PBEsol+SOC predicts that WHfTiO$_6$ (space group P1) has a mixing enthalpy with respect to C2 WTi$_2$O$_6$ and C2 WHf$_2$O$_6$ of 7.322 meV/atom.